r2SCAN+rVV10 run on a single Cu adatom on Ru(0001) with Zr in a quarter of its top layer (remark: this method missed its lab check on metal adatoms; the added element's arrangement is assumed) finished: adsorption energy from the free atom (negative if bound) = -3.991 eV
optB88-vdW//r2SCAN+rVV10 run on SiOCH, modeled as methylated amorphous SiO2 with 2.8 Si-CH3 and 1.4 OH per nm², inhibitor layer of benzoic acid (bound by PhCOOH + OH* → C7H5O2* + H2O), surface cell area 1.45 nm² (remark: r2SCAN+rVV10 missed its lab check on layers' densities and losses; another form might fill its gaps; one patch of a glass that a learned potential made; the slab may have a lower form; this layer may not form) finished: saturation coverage (until sites run out or further molecules gain over 0.6 eV less than the first) = 0.7 molecules per nm²
HSE06 run on m-HfO2, Fe_Hf center, ground-state configuration in each charge state (remark: not checked against measurements) finished: transition level above valence band (-1/-2) = 3.54 eV, pressure coefficient of the transition level's height above the valence band (-1/-2) = 30 meV/GPa, pressure coefficient of the transition level's depth below the conduction band (-1/-2) = -30 meV/GPa
r2SCAN-D4//PBE0-D3(BJ) run on the gas-phase reaction Ni(CO)3(NH3) → Ni(CO)2(NH3) + CO (remark: this method missed its lab check) finished: bond dissociation enthalpy at 298 K = 136.6 kJ/mol
HSE06 on r2SCAN geometries run on a-InGaZnO4 at a low density of 4.75 g/cm³, O atom (bonded to 1 In and 2 Ga; 3.30 Å from the defect) at interstitial H (charge -1; as H on metal; nearest metals In at 1.8 Å, Ga at 2.8 Å, In at 3.1 Å, In at 3.1 Å and Zn at 3.2 Å) (remark: such values missed their lab check; a learned potential made the glass; usually not the lowest form at this charge) finished: quadrupole coupling C_Q of ¹⁷O = 5.26 MHz
LAK on r2SCAN geometries run on Ga2O3 in the amorphous phase, Ga atom (with a share of the trapped electrons; neighbours O at 1.85, 1.93 and 1.99 Å; nearest metal Ga at 2.47 Å; 1.46 Å from the defect) at an O vacancy holding one H (charge -1; as H on metal; the missing O was bonded to 4 Ga; nearest metals Ga at 1.2 Å, Ga at 1.5 Å, Ga at 3.2 Å, Ga at 3.4 Å and Ga at 3.4 Å) (remark: such values missed their lab check; a learned potential made the glass; metals trap two of the electrons, and in HSE06 such forms are almost never as stable as charge +1) finished: quadrupole coupling C_Q of ⁷¹Ga = 25.9 MHz, field-gradient asymmetry η = 0.48
HSE06 run on wurtzite GaN (space group P63mc), Cr on Ga's site, in its lowest form at each charge (remark: not checked against measurements) finished: relaxation volume (charge -1, Fermi level at the valence band top) = 4.3 Å³, relaxation volume (charge -1, Fermi level at the conduction band bottom) = -1.8 Å³, slope of the formation energy with tensile biaxial strain in the (001) plane (charge -1, Fermi level at the valence band top) = -92 meV/%, slope of the formation energy with tensile strain under uniaxial stress along [100] (charge -1, Fermi level at the valence band top) = -31 meV/%
transition-state theory on CCSD(T)//PBE0-D3(BJ) run on the gas-phase reaction MoOF4 + SiH4 → Mo(O)HF3 + SiH3F (remark: not checked against measurements) finished: log10 of the rate per molecule in s⁻¹ under 100 Pa of the co-reactant (200 °C) = -6.8, log10 of the rate per molecule in s⁻¹ under 100 Pa of the co-reactant (300 °C) = -5.0, log10 of the rate per molecule in s⁻¹ under 100 Pa of the co-reactant (400 °C) = -3.8
r2SCAN+rVV10 run on gallium-doped Al0.67Sc0.33N, rocksalt phase, doping level 50% of cation sites, zero stress, one Ga24Sc16Al8N48 special quasirandom structure (SQS) (remark: this method missed its lab check) finished: energy relative to the wurtzite phase = 300.2 meV per formula unit
RPBE//r2SCAN+rVV10 run on slab of Si0.5Ge0.5(100) with OH and H bonded to the Si and Ge atoms of each dimer, respectively, on alternating sides of the row, etch step (*Ge)(*GeH)(*Si)Si(OH) + HF(g) + H2O(g) → (*Ge)(*GeH)(*Si)SiF + H2O(g) + H2O(g) (HF replacing OH, with H2O as the proton's relay), reactant geometry at Si: r(Si–O) = 1.66, r(Si–Si) = 2.36, r(Si–Ge) = 2.40 and 2.47 Å, scissile bond 1.66 Å, A_cell = 1.22 nm² (remark: r2SCAN+rVV10 missed its lab check on barriers; one random arrangement of the alloy; the saddle covers only part of the step) finished: activation barrier (from the adsorbed state) = 0.80 eV, transition-state energy (relative to the separated reactants) = 0.18 eV, reverse barrier (from the adsorbed products) = 0.61 eV, overall barrier (largest rise from any state to a later one, desorption included) = 0.80 eV
r2SCAN-D4//ωB97X-D3(BJ) run on the gas-phase dissociative ionization e⁻ + Ga(NMe2)2 → Ga(NMe2) + NMe2⁺ + 2 e⁻ (remark: not checked against measurements; a ground state's spin is unsure; the ion is taken intact, though it has a lower isomer) finished: thermochemical threshold energy at 0 K = 9.65 eV
transition-state theory on ωB97M-V//r2SCAN+rVV10 run on a-Si3N4 surface bearing 4.3 NH2 groups and 4.3 NH groups per nm², tricarbonyl(1,3-cyclohexadiene)ruthenium adsorbed on a full inhibitor layer of acetylacetone (enol) (bound by Hacac + NH2* → C5H7O2* + NH3; 3.4 per nm²), surface cell area 1.16 nm² (remark: not checked against measurements; one patch of a glass that a learned potential made; the slab has a lower form; with estimated vibrations) finished: log10 of the rate constant of molecular desorption in s⁻¹ (150 °C) = 11.4, log10 of the rate constant of molecular desorption in s⁻¹ (250 °C) = 12.7
harmonic transition-state theory on r2SCAN+rVV10//rev-vdW-DF2 run on surface reaction AlHI_ads → AlI_ads + H_ads on NiAl(110), Al/Ni termination (remark: the same calculation in rev-vdW-DF2 missed its lab check on barriers) finished: log10 of the forward rate constant in s⁻¹ (200 °C) = 12.7, log10 of the forward rate constant in s⁻¹ (300 °C) = 12.8, log10 of the forward rate constant in s⁻¹ (400 °C) = 12.9, log10 of the backward rate constant in s⁻¹ (300 °C, per site at unit coverages) = 11.0
r²SCAN run on RhSi (space group Pnma), free-standing 0.47 nm diameter [001] nanowire, 8 atoms per repeat, as Rh4Si4 finished: share of the bulk's bonds lost in the ideal cut (bonds of up to 2.89 Å) = 50 %, share of undercoordinated atoms in the ideal cut = 100 %
scalar-relativistic ωB97M-V run on an isolated pair of neutral Cl and Sr atoms, lowest electronic state found, relative to the separate atoms (remark: not checked against measurements) finished: interaction energy (1.1 Å apart) = 87.50 eV, interaction energy (1.2 Å apart) = 59.50 eV, interaction energy (1.3 Å apart) = 40.95 eV, interaction energy (1.4 Å apart) = 28.21 eV, interaction energy (1.5 Å apart) = 18.94 eV, interaction energy (1.6 Å apart) = 12.07 eV
optB88-vdW//r2SCAN+rVV10 run on bare TiN(100) slab, reaction IiPr → C9H15N2* + H* (by C-H scission, on the surface's metal atoms; IiPr = 1,3-diisopropylimidazol-2-ylidene), surface cell area 1.16 nm² (remark: r2SCAN+rVV10 missed its lab check on barriers; crowded by its periodic images) finished: activation barrier (from the adsorbed state) = 1.72 eV
RPBE on r2SCAN+rVV10 geometries run on one Ca atom on free-standing graphene with a trivacancy (remark: the same calculation in r2SCAN+rVV10 missed its lab check) finished: binding energy (at its deepest site, against the free atom, positive if bound) = 3.79 eV, energy relative to the free atom (at the transition state for passing through) = -1.50 eV, energy relative to an adatom on the pristine sheet (at its deepest site) = -3.43 eV, energy relative to an adatom on the pristine sheet (at the transition state for passing through) = -1.15 eV
HSE06 run on t-ZrO2, Ru_i center (remark: a lower state may be missing; this method missed its lab check on levels) finished: emission width at 300 K (electron capture at charge +3) = 0.64 eV
r2SCAN+rVV10 run on 4-atom gold nucleus on the surface of monolayer WSe2, lowest-lying isomer found, unreacted with the support (remark: this method missed its lab check) finished: binding energy per atom against isolated adatoms (positive if bound) = 1.32 eV, energy to detach one atom as an isolated adatom = 2.14 eV, energy per atom relative to the bulk metal = 1.55 eV, binding energy per atom against free atoms (positive if bound) = 2.27 eV, energy to split into adsorbed clusters of 2 and 2 atoms = 1.33 eV
r²SCAN run on O vacancy near the interface of orthorhombic Hf0.5Zr0.5O2(100) on amorphous SiO2, 0.7 Å into the orthorhombic Hf0.5Zr0.5O2 from interface 1, total charge +1, reaction: H in the O vacancy → the vacancy + H on a nearby anion (remark: one path at one site in one model; not checked against measurements) finished: forward barrier = 3.06 eV, reverse barrier = 0.41 eV, reaction energy (final less initial state) = 2.65 eV
ωB97M(2)//PBE0-D3(BJ) run on the gas-phase reaction SEt2 → SHEt + C2H4 (remark: not checked against measurements) finished: reaction enthalpy at 298 K = 93.5 kJ/mol
transition-state theory on r2SCAN-D4//PBE0-D3(BJ) run on gas-phase reaction TiCp(NMe2)3 + HF → TiCpF(NMe2)2 + HNMe2 (remark: not checked against measurements; the reactants first form a complex; the barrier from the reactants' complex may be much higher) finished: log10 of the rate per molecule in s⁻¹ under 100 Pa of the co-reactant (200 °C) = 5.5, log10 of the rate per molecule in s⁻¹ under 100 Pa of the co-reactant (300 °C) = 4.8, log10 of the rate per molecule in s⁻¹ under 100 Pa of the co-reactant (400 °C) = 4.3
PBEsol run on monoclinic (P21/c) Hf0.5Zr0.5O2 with Be on 3.12% of the cation sites and compensating vacancies on 1.56% of the O sites, clamped to the polar phase's (001) plane at -2% biaxial strain, in its own lowest orientation, one quasi-random Zr16Hf15BeO63 cell (remark: not checked against measurements) finished: shortest edge of the pseudocubic cell = 4.932 Å, middle edge of the pseudocubic cell = 5.132 Å, longest edge of the pseudocubic cell = 5.354 Å
a collision-limit estimate on PBE0-D3(BJ) run on the gas-phase reaction SeMe(OMe) → SeMe + OMe (remark: not checked against measurements) finished: log10 of an upper bound on the high-pressure rate constant in s⁻¹ (200 °C) = -5.0, log10 of an upper bound on the high-pressure rate constant in s⁻¹ (300 °C) = -1.0, log10 of an upper bound on the high-pressure rate constant in s⁻¹ (400 °C) = 1.8